Simulation summary

At the hybrid DFT (HSE06) level, calcium- and hafnium-codoped wurtzite GaN, with 16.7% and 16.7% of cation sites occupied, respectively (stress-free, one quasi-random Ga32Ca8Hf8N48 cell) (remark: not checked against measurements) shows a longitudinal bulk acoustic wave velocity along the c axis, open circuit of 6.15 km/s.
According to hybrid DFT (HSE06), wurtzite AlN with Ca on 8.33% of the cation sites and Zr on 8.33% of the cation sites (stress-free, one quasi-random Al40Ca4Zr4N48 cell) has a longitudinal bulk acoustic wave velocity along the c axis, open circuit of 9.49 km/s.
At the DFT (PBEsol) level, wurtzite GaN with Ca on 16.7% of the cation sites and Ti on 16.7% of the cation sites ((0001) film at -2% biaxial strain, one quasi-random Ga32Ca8Ti8N48 cell) (remark: not checked against measurements) shows a longitudinal bulk acoustic wave velocity along the c axis, open circuit of 7.20 km/s.
At the r2SCAN+rVV10 level, magnesium- and tantalum-codoped wurtzite AlN, with 16.7% and 8.33% of cation sites occupied, respectively ((0001) film at +2% biaxial strain, one quasi-random Al36Mg8Ta4N48 cell) (remark: not checked against measurements) shows a longitudinal bulk acoustic wave velocity along the c axis, open circuit of 8.48 km/s.
According to DFT (PBEsol), wurtzite AlN ((0001) film at +2% biaxial strain) (remark: not checked against measurements) has a longitudinal bulk acoustic wave velocity along the c axis, open circuit of 10.34 km/s.
At the DFT-LDA level, magnesium- and titanium-codoped wurtzite AlN, with 16.7% and 16.7% of cation sites occupied, respectively ((0001) film at +1% biaxial strain, one quasi-random Al32Mg8Ti8N48 cell) (remark: not checked against measurements) shows a longitudinal bulk acoustic wave velocity along the c axis, open circuit of 8.80 km/s.
At the DFT-LDA level, calcium- and silicon-codoped wurtzite GaN, with 16.7% and 16.7% of cation sites occupied, respectively (stress-free, one quasi-random Ga32Ca8Si8N48 cell) (remark: not checked against measurements) shows a longitudinal bulk acoustic wave velocity along the c axis, open circuit of 7.61 km/s.
At the DFT (PBEsol) level, Sb-doped wurtzite AlN with Sb on 16.7% of cation sites (stress-free, one quasi-random Al40Sb8N48 cell) (remark: the gap is narrow, which makes responses unsure) shows a longitudinal bulk acoustic wave velocity along the c axis, open circuit of 8.61 km/s.
At the DFT (PBEsol) level, Sr-doped wurtzite ZnO with Sr on 16.7% of cation sites (stress-free, one quasi-random Zn40Sr8O48 cell) (remark: not checked against measurements) shows a longitudinal bulk acoustic wave velocity along the c axis, open circuit of 5.66 km/s.
According to r2SCAN+rVV10, wurtzite AlN with Ca on 16.7% of the cation sites and Ti on 16.7% of the cation sites ((0001) film at -3% biaxial strain, one quasi-random Al32Ca8Ti8N48 cell) (remark: not checked against measurements) has a longitudinal bulk acoustic wave velocity along the c axis, open circuit of 9.54 km/s.
At the DFT-LDA level, wurtzite AlN with O on 6.25% of the anion sites and compensating vacancies on 2.08% of the cation sites ((0001) film at +2% biaxial strain, Al47N45O3 cell) (remark: not checked against measurements) shows a longitudinal bulk acoustic wave velocity along the c axis, open circuit of 10.22 km/s.
According to r2SCAN+rVV10, zinc- and silicon-codoped wurtzite AlN, with 16.7% and 16.7% of cation sites occupied, respectively ((0001) film at 0% biaxial strain, one quasi-random Al32Zn8Si8N48 cell) (remark: not checked against measurements) has a longitudinal bulk acoustic wave velocity along the c axis, open circuit of 10.33 km/s.